triclinic C<sub>10</sub>H<sub>14</sub>MnN<sub>4</sub>O<sub>8</sub> (space group P-1) | r2SCAN+rVV10 | electron effective mass at 16° from the normal to the ab plane: 1.7 m₀ | electron effective mass m* along a direction tilted 20° from the reciprocal axis a*: 4.4 m₀ | electron effective mass along the b axis: 7.0 m₀
Cd2Si2AsP3 (space group C2) | r2SCAN | electron m* at 2° relative to the c axis: 0.30 m₀ | electron effective mass along the b axis: 0.30 m₀ | electron effective mass m* along a direction tilted 2° from the reciprocal axis a*: 0.64 m₀
orthorhombic K<sub>2</sub>MnTe<sub>2</sub> (space group Ibam) | r2SCAN+rVV10 | electron effective mass along a: 3.7 m₀ | electron effective mass along the c axis: 7.5 m₀ | electron effective mass along the b axis: 8.9 m₀
C12H16INO2S (space group P21) | r2SCAN+rVV10 | electron effective mass along a: 2.1 m₀ | electron effective mass along the b axis: 2.7 m₀
C24H22N4O8S2 (space group P-1) | r2SCAN+rVV10 | m<sub>e</sub>* (20° from [101]): 15 m₀ | m<sub>e</sub>* (10° from [10−1]): 41 m₀
C12H8Br2CoN4 (space group Pnnm) | r2SCAN+rVV10 | electron effective mass along a: 9.7 m₀ | electron effective mass along the c axis: 23 m₀
La2Ti3O9 (space group P21) | r2SCAN | electron effective mass along the b axis: 0.84 m₀
tetragonal F<sub>6</sub>HgSb (space group P4<sub>2</sub>/mcm) | r2SCAN | ab-plane effective electron mass: 1.1 m₀ | electron effective mass along the c axis: 0.63 m₀
Ba2LaUS6 (space group P21/c) | r2SCAN+rVV10 | electron effective mass m* along a direction tilted 20° from the reciprocal axis a*: 4.7 m₀ | electron effective mass along the b axis: 6.0 m₀
orthorhombic Al<sub>4</sub>CdS<sub>7</sub> (space group Pmn2<sub>1</sub>) | r2SCAN+rVV10 | electron effective mass along a: 0.39 m₀ | electron effective mass along the b axis: 0.42 m₀ | electron effective mass along the c axis: 0.71 m₀
MgBr2·H2O (space group Pnma) | r2SCAN+rVV10 | electron effective mass along a: 0.32 m₀ | electron effective mass along the b axis: 0.33 m₀ | electron effective mass along the c axis: 0.35 m₀
monoclinic La<sub>2</sub>PrRb<sub>3</sub>Te<sub>6</sub> (space group C2/m) | r2SCAN+rVV10 | electron effective mass along the b axis: 0.51 m₀ | electron effective mass along a: 0.52 m₀ | effective electron mass along c*: 0.70 m₀
Sc2BrCl2 (space group C2/m) | r2SCAN+rVV10 | electron effective mass along the b axis: 1.4 m₀ | electron m* at 2° relative to the c axis: 2.6 m₀ | electron effective mass m* along a direction tilted 2° from the reciprocal axis a*: 6.2 m₀
monoclinic Er<sub>2</sub>HfRb<sub>2</sub>Te<sub>6</sub> (space group C2/m) | r2SCAN+rVV10 | electron effective mass along the b axis: 0.35 m₀ | m<sub>e</sub>* at 7° from a: 0.57 m₀ | electron effective mass at 7° from the normal to the ab plane: 1.7 m₀
monoclinic Bi<sub>2</sub>DyNa<sub>3</sub>S<sub>6</sub> (space group C2/m) | r2SCAN | electron effective mass along the b axis: 0.41 m₀ | electron effective mass along a: 0.41 m₀ | effective electron mass along c*: 24 m₀
monoclinic AgIn<sub>5</sub>Se<sub>8</sub> (space group C2) | r2SCAN+rVV10 | m<sub>e</sub>* (19° from [101]): 0.13 m₀ | m<sub>e</sub>* (20° from [10−1]): 0.14 m₀ | electron effective mass along the b axis: 0.17 m₀
orthorhombic Ba<sub>2</sub>Si<sub>2</sub>O<sub>5</sub>(OH)<sub>2</sub>·H<sub>2</sub>O (space group Fdd2) | r2SCAN | electron effective mass along the b axis: 0.47 m₀ | electron effective mass along the c axis: 0.47 m₀ | electron effective mass along a: 0.48 m₀
monoclinic Cr<sub>2</sub>O<sub>9</sub>Sr<sub>3</sub>Ti (space group C2) | r2SCAN+U | electron effective mass m* along a direction tilted 3° from the reciprocal axis a*: 8.7 m₀ | electron effective mass along the b axis: 15 m₀ | electron m* at 3° relative to the c axis: 39 m₀
monoclinic CdCu<sub>2</sub>S<sub>2</sub>Se<sub>2</sub>Si (space group C2) | r2SCAN | electron effective mass at 11° from the normal to the ab plane: 0.17 m₀ | electron effective mass along the b axis: 0.17 m₀ | m<sub>e</sub>* at 11° from a: 0.19 m₀
tetragonal BaCl<sub>2</sub>EuF<sub>2</sub> (space group P4mm) | r2SCAN | ab-plane effective electron mass: 0.48 m₀ | electron effective mass along the c axis: 1.1 m₀
monoclinic K<sub>3</sub>O<sub>4</sub>Pa (space group P2/c) | r2SCAN | electron m* at 2° relative to the c axis: 5.4 m₀ | electron effective mass m* along a direction tilted 2° from the reciprocal axis a*: 17 m₀ | electron effective mass along the b axis: 46 m₀
orthorhombic Ra<sub>2</sub>CmO<sub>4</sub> (space group Pbam) | r2SCAN | electron effective mass along the b axis: 2.4 m₀ | electron effective mass along the c axis: 3.2 m₀ | electron effective mass along a: 5.5 m₀
triclinic Ba<sub>4</sub>CuIr<sub>2</sub>O<sub>9</sub> (space group P1) | r2SCAN | electron effective mass along a: 1.1 m₀
rhombohedral AsCsNiO<sub>4</sub> (space group R-3) | r2SCAN+U | ab-plane effective electron mass: 0.41 m₀ | electron effective mass along the c axis: 0.52 m₀
h-FeO<sub>3</sub>Y (space group P6<sub>3</sub>cm) | r2SCAN+U | ab-plane effective electron mass: 4.4 m₀
BiNiPaO6 (space group P312) | r2SCAN+U | ab-plane effective electron mass: 3.7 m₀ | electron effective mass along the c axis: 1.1 m₀
monoclinic Cl<sub>4</sub>CuFr (space group C2/c) | r2SCAN+rVV10 | electron effective mass m* along a direction tilted 15° from the reciprocal axis a*: 0.55 m₀ | electron m* at 15° relative to the c axis: 13 m₀ | electron effective mass along the b axis: 19 m₀
tetragonal Cl<sub>2</sub>Cs<sub>2</sub>F<sub>4</sub>Pd (space group I4/mmm) | r2SCAN | ab-plane effective electron mass: 4.2 m₀ | electron effective mass along the c axis: 0.38 m₀
NaAuI2 (space group R-3m) | r2SCAN+rVV10 | ab-plane effective electron mass: 0.87 m₀ | electron effective mass along the c axis: 0.17 m₀
orthorhombic ClO<sub>10</sub>P<sub>3</sub>Sr<sub>3</sub> (space group Pnma) | r2SCAN | electron effective mass along the b axis: 0.45 m₀ | electron effective mass along the c axis: 0.49 m₀ | electron effective mass along a: 0.51 m₀
monoclinic Ag<sub>8</sub>SSe<sub>2</sub> (space group Cm) | r2SCAN | electron m* at 9° relative to the c axis: 0.34 m₀ | electron effective mass along the b axis: 0.53 m₀ | electron effective mass m* along a direction tilted 9° from the reciprocal axis a*: 0.83 m₀
Rb3Pr2HoTe6 (space group C2/m) | r2SCAN+rVV10 | electron effective mass along the b axis: 0.44 m₀ | electron effective mass along a: 0.44 m₀ | effective electron mass along c*: 0.73 m₀